DFT results

Y4RuNi3 (space group No. 139), +1.5% biaxial strain in the (001) plane | SevenNet-0 (machine-learned potential) | strain energy Es: 3.915 meV atom⁻¹ | mean in-plane normal stress in the tension-positive convention: 2.143 GPa
MgRuCo2C (space group P4/mmm), +1.5% biaxial strain in the (001) plane | DFT-LDA (remark: doubtful) | strain energy Es: 7.938 meV atom⁻¹ | mean in-plane normal stress in the tension-positive convention: 7.113 GPa
Sr4Te3 (space group R-3m), -2.4% uniaxial strain along [1-100] | DFT-LDA (remark: doubtful: this method may have relaxed the cell to another structure than the given one) | strain energy Es: -2.911 meV atom⁻¹ | applied uniaxial stress (σ > 0 for tension): -0.418 GPa
B2 IrAl, +0.75% biaxial strain in the (111) plane | HSE | strain energy Es: 2.297 meV atom⁻¹ | mean in-plane normal stress in the tension-positive convention: 3.639 GPa
Sr2PbB3P3O15 (space group No. 5), +2% uniaxial strain along [100] | GGA-PBEsol | strain energy Es: 1.706 meV atom⁻¹ | applied uniaxial stress (σ > 0 for tension): 2.553 GPa
Ta4V6GeSi (space group No. 164), -1% biaxial strain in the (0001) plane | PET-OMAD-S (machine-learned potential) | strain energy Es: 2.766 meV atom⁻¹ | mean in-plane normal stress in the tension-positive convention: -3.125 GPa
WMoRu5Ag (space group No. 38), +2.4% biaxial strain in the (001) plane | PET-MAD-S 1.6 (machine-learned potential) | strain energy Es: 21.15 meV atom⁻¹ | mean in-plane normal stress in the tension-positive convention: 9.781 GPa
C49 HfGe2, +2% uniaxial strain along [001], other dimensions held | CHGNet 0.3.0 (machine-learned potential) | strain energy Es: 2.752 meV atom⁻¹ | applied uniaxial stress (σ > 0 for tension): 2.546 GPa
Ca4Mg4Si3Ge (space group No. 107), +1.5% biaxial strain in the (001) plane | PET-MAD-S 1.6 (machine-learned potential) | strain energy Es: 3.139 meV atom⁻¹ | mean in-plane normal stress in the tension-positive convention: 1.383 GPa
NbNi2Al8 (space group Immm), +4.5% biaxial strain in the (100) plane, other dimensions held | r²SCAN | strain energy Es: 46.70 meV atom⁻¹ | mean in-plane normal stress in the tension-positive convention: 10.18 GPa
Cd3ZnSSe3 (space group No. 156), +1.5% uniaxial strain along [1-100] | r²SCAN | strain energy Es: 0.740 meV atom⁻¹ | applied uniaxial stress (σ > 0 for tension): 0.677 GPa
Mo4SeTe7 (space group No. 156), -3.6% biaxial strain in the (0001) plane, other dimensions held | DFT-LDA | strain energy Es: 38.98 meV atom⁻¹ | mean in-plane normal stress in the tension-positive convention: -7.879 GPa
C4H6N4O3Se2 (space group No. 2), -2.4% biaxial strain in the (100) plane, other dimensions held | rVV10 | strain energy Es: 1.946 meV atom⁻¹ | mean in-plane normal stress in the tension-positive convention: -1.256 GPa
dolomite-type MgCdC2O6 (space group No. 148), -3% uniaxial strain along [11-20] | MACE-MPA-0 (machine-learned potential) | strain energy Es: 4.554 meV atom⁻¹ | applied uniaxial stress (σ > 0 for tension): -4.490 GPa
FeSi (space group Pm-3m), +1.5% biaxial strain in the (111) plane | vdW-DF3-opt2 | strain energy Es: 5.240 meV atom⁻¹ | mean in-plane normal stress in the tension-positive convention: 5.429 GPa
TiPdAu (space group No. 107), -1% uniaxial strain along [110] | SevenNet-l3i5 (machine-learned potential) | strain energy Es: 0.760 meV atom⁻¹ | applied uniaxial stress (σ > 0 for tension): -1.524 GPa